Computed values

Si(111) with every top Si atom bearing a single H, etch step (*Si)2SiF2 + HF(g) → (*Si)SiF3 + *SiH (HF breaking the Si-Si back bond; once the site has reacted with 1 HF), 1.15 nm² cell by r²SCAN+rVV10 → Si-F separation at the saddle point (bond formed in the reaction) 1.88 angstrom, Si-H separation at the saddle point (bond formed in the reaction) 1.84 angstrom, F-H separation at the saddle point (bond broken in the reaction) 1.13 angstrom, Si···Si separation in the transition state, a bond that is broken 2.69 angstrom, lower bound on the imaginary frequency of the first-order saddle point 761 cm⁻¹
4H-SiC(0001), with one H on each top Si atom, etch step (*C)3SiH + HF(g) + HF(g) → (*C)3SiF + HF(g) + H2(g) (HF replacing H, with a second HF as the proton's relay), 0.98 nm² cell by r²SCAN+rVV10 (remark: on the hexagonally stacked one of this polytype's two terraces) → Si-F distance at the transition state (a bond that the reaction forms) 2.01 Å, F-H distance at the transition state (a bond that the reaction forms) 1.21 Å, H-H distance at the transition state (a bond that the reaction forms) 1.02 Å, F-H distance at the transition state (a bond that the reaction breaks, shorter of two) 1.08 Å, F-H distance at the transition state (a bond that the reaction breaks, longer of two) 1.12 Å, scissile Si–H bond length in the transition structure 1.67 angstrom
OH-covered SiO₂ (0001) surface (α-quartz model) with 9.7 silanediol-type hydroxyls per nm², counted as OH, etch step (*O)2SiF(OH) + HF(g) → (*O)SiF2(OH) + *OH (HF breaking the Si-O back bond), 1.44 nm² cell by r²SCAN+rVV10 → Si-F separation at the saddle point (bond formed in the reaction) 1.90 angstrom, O-H separation at the saddle point (bond formed in the reaction) 1.06 angstrom, F-H separation at the saddle point (bond broken in the reaction) 1.33 angstrom, Si-O separation at the saddle point (bond broken in the reaction) 1.78 angstrom, lower bound on the imaginary frequency of the first-order saddle point 339 cm⁻¹
Si0.5Ge0.5(100)-(2×1), with one H on each dimer atom, etch step (*Ge)2(*GeH)SiF + HF(g) → (*Ge)(*GeH)SiF2 + *GeH (HF breaking the Si-Ge back bond), at the Si that starts bonded to F at 1.61, Ge at 2.38, Ge at 2.39 and Ge at 2.45 Å, whose 2.39 Å bond breaks, 1.22 nm² cell by r²SCAN+rVV10 (remark: one random arrangement of the alloy) → Si-F distance at the transition state (a bond that the reaction forms) 1.94 Å, Ge-H distance at the transition state (a bond that the reaction forms) 1.94 Å, scissile F–H bond length in the transition structure 1.06 angstrom, scissile Si–Ge bond length in the transition structure 2.82 angstrom, lower limit on the imaginary-mode frequency ν_i at the saddle point 393 cm⁻¹
Mo(110) clean surface, reaction F* + SiF3* → SiF4 (ligand's removal by a reducing agent's fragment; following SiF4 → SiF3* + F*; the grafted Si is bonded to three Mo of the surface), 1.12 nm² cell by r²SCAN+rVV10 → d(Si–F) at the TS (bond formed) 1.90 angstrom, TS bond length r(Si–Mo), shortest of 3 bonds broken in the reaction 2.59 angstrom, length of the longest of 3 scissile Si–Mo bonds in the TS geometry 2.98 angstrom, TS bond length r(F–Mo), shortest of 5 bonds broken in the reaction 2.18 angstrom, length of the longest of 5 scissile F–Mo bonds in the TS geometry 3.81 angstrom, minimum possible magnitude of the imaginary frequency at the saddle point 80 cm⁻¹